First-principles data

LDA predicts that 1T-SiTe₂ (No. 164) (remark: without LO-TO splitting) has a top optical phonon of 304 cm⁻¹.
PBEsol predicts that AlN (No. 216) has a bulk modulus of 202 GPa. Experimentally, AlN (wurtzite, P63mc) has a bulk modulus of 202 GPa.
PBEsol gives HfMoTaW (No. 35) a density of states within about 0.2 eV of the Fermi level of 0.986 states/eV per atom, a mean Fermi velocity of 4.423 10⁵ m/s, a shear modulus (Hill average) of 67.48 GPa, a Young's modulus (Hill average) of 182.9 GPa, a Drude plasma energy (mean over directions) of 6.838 eV and a resistivity times mean free path, ρλ (mean over directions) of 6.632 10⁻¹⁶ Ω m².
SevenNet-0 (machine-learned potential) gives BaCaZnSb2 (Cmc21) a lowest optical phonon at the zone centre (negative if imaginary) of 34.77 cm⁻¹.